Simulation summary

[rev-vdW-DF2] SiHI2 adsorbed on Si-terminated CoSi2(111) precovered with 3.4 (EtCp) per nm², 1.49 nm² cell (remark: the layer has a lower arrangement that the search missed): net Bader charge of the adsorbate = -0.16 e, ΔΦ (after minus before adsorption) = 0.48 eV, largest harmonic frequency of the adsorbed species = 2063 cm⁻¹
[rev-vdW-DF2] RhCl3 adsorbed on Si-terminated RhSi(011) (MnP type, axes b < a < c) carrying 8.2 preadsorbed I per nm², in-plane cell area 1.58 nm² (remark: the layer rearranges into a higher form than its reference, and a lower one may exist): net Bader charge of the adsorbate = -1.44 e, ΔΦ (after minus before adsorption) = 0.16 eV, largest harmonic frequency of the adsorbed species = 353 cm⁻¹
[r2SCAN+rVV10] Cp2Ru on the clean RuAl(110) surface, adsorbed without dissociation, 1.00/nm² (remark: partly dissociated, with a bond stretched by over 18%; at best metastable, as a reacted form is lower in r2SCAN+rVV10): net Bader charge of the adsorbate = -1.55 e
[rev-vdW-DF2] HI adsorbed on the Rh(111) surface precovered with 11.9 × 10^14 F atoms/cm², in-plane cell area 1.01 nm² (remark: an adsorbed state may be short-lived): net Bader charge of the adsorbate = 0.51 e, ΔΦ (after minus before adsorption) = -1.22 eV, largest harmonic frequency of the adsorbed species = 2098 cm⁻¹
[rev-vdW-DF2] COOH adsorbed on Ru(10-15) precovered with 1.2 chd per nm², 1.69 nm² cell, chd: 1,3-cyclohexadiene: net Bader charge of the adsorbate = -0.44 e, ΔΦ (after minus before adsorption) = 0.16 eV, largest harmonic frequency of the adsorbed species = 3544 cm⁻¹
[rev-vdW-DF2] Al(dmap)I adsorbed on Al-terminated Ni2Al3(10-11), dmap: 1-dimethylamino-2-propoxide: net Bader charge of the adsorbate = -0.77 e, adsorption-induced work function shift Δφ for a surface area of 1.21 nm² per adsorbate = -1.35 eV, largest harmonic frequency of the adsorbed species = 3046 cm⁻¹
[rev-vdW-DF2] C2 adsorbed on Ru/Si-terminated CsCl-type RuSi(110) precovered with 12.3 Si per nm², in-plane cell area 0.97 nm² (remark: the surface itself rearranges): net Bader charge of the adsorbate = -2.55 e, ΔΦ (after minus before adsorption) = 0.00 eV, largest harmonic frequency of the adsorbed species = 1315 cm⁻¹
[rev-vdW-DF2] H2O adsorbed on the Mo(110) surface precovered with 6.2 × 10^14 I atoms/cm², in-plane cell area 1.12 nm²: net Bader charge of the adsorbate = -0.03 e, ΔΦ (after minus before adsorption) = -0.13 eV, largest harmonic frequency of the adsorbed species = 3544 cm⁻¹